Crystal & Case & Theory & Remark & Result \\
\hline
a 4-atom In cluster on Si(100)-(2×1), with one H on each dimer atom & lowest form found, unreacted with the surface & HSE06+D3(BJ)//r2SCAN+rVV10 & the same calculation in r2SCAN+rVV10 missed its lab check; rests on an intact structure that is metastable against reacting with the surface; the program warned about an electronic state; the flat form isn't level & binding energy per atom against isolated adatoms (positive if bound) 0.34 eV; binding energy per atom against free atoms (positive if bound) 1.67 eV; energy to split into adsorbed clusters of 2 and 2 atoms 0.83 eV \\
adsorbed Cu cluster of 2 atoms on alpha-cristobalite SiO$_2$ (101) having 4.9 NH$_2$ sites per nm² & lowest form found, unreacted with the surface & r2SCAN+rVV10 & this method missed its lab check; may include a change of the surface itself; the surface is metastable, as it has a lower form & binding energy per atom against isolated adatoms (positive if bound) 1.00 eV; energy to detach one atom as an isolated adatom 1.99 eV; energy per atom relative to the bulk metal 2.08 eV; binding energy per atom against free atoms (positive if bound) 2.06 eV \\
a 6-atom Pt cluster on bare TiN(100) & lowest form found, unreacted with the surface & RPBE & the same calculation in r2SCAN+rVV10 missed its lab check; a larger cell may hold a lower, longer shape & binding energy per atom against isolated adatoms (positive if bound) 0.68 eV; energy to detach one atom as an isolated adatom 1.19 eV; energy per atom relative to the bulk metal 0.72 eV; binding energy per atom against free atoms (positive if bound) 4.11 eV; energy to split into adsorbed clusters of 4 and 2 atoms 1.50 eV; energy to split into adsorbed clusters of 3 and 3 atoms 1.03 eV \\
Bi5/Ru(0001) & lowest form found, unreacted with the surface & r2SCAN+rVV10 & this method missed its lab check & binding energy per atom against isolated adatoms (positive if bound) 0.02 eV; binding energy per atom against free atoms (positive if bound) 4.32 eV; energy to split into adsorbed clusters of 3 and 2 atoms -0.16 eV \\
a 6-atom Cu cluster on bare cubic TaN(100), distorted & lowest form found, unreacted with the surface & r2SCAN+rVV10 & this method missed its lab check; the slab's magnetism may be an artefact; a soft, vacancy-free slab, unlike the real crystal & binding energy per atom against isolated adatoms (positive if bound) 0.86 eV; energy to detach one atom as an isolated adatom 1.32 eV; energy per atom relative to the bulk metal 0.88 eV; binding energy per atom against free atoms (positive if bound) 3.25 eV; energy to split into adsorbed clusters of 4 and 2 atoms 1.22 eV; energy to split into adsorbed clusters of 3 and 3 atoms 1.38 eV \\
Sb_5/α-Al$_2$O$_3$(0001) (clean surface) & lowest form found, unreacted with the surface & GGA-PBEsol & the same calculation in r2SCAN+rVV10 missed its lab check; the flat form isn't level & binding energy per atom against isolated adatoms (positive if bound) 1.52 eV; energy to detach one atom as an isolated adatom 1.10 eV; binding energy per atom against free atoms (positive if bound) 2.69 eV; energy to split into adsorbed clusters of 3 and 2 atoms 0.98 eV \\
Ta3/Cu(100) & lowest form found, unreacted with the surface & RPBE & the same calculation in r2SCAN+rVV10 missed its lab check & binding energy per atom against isolated adatoms (positive if bound) 1.58 eV; energy to detach one atom as an isolated adatom 2.49 eV; energy per atom relative to the bulk metal 2.08 eV; binding energy per atom against free atoms (positive if bound) 5.39 eV \\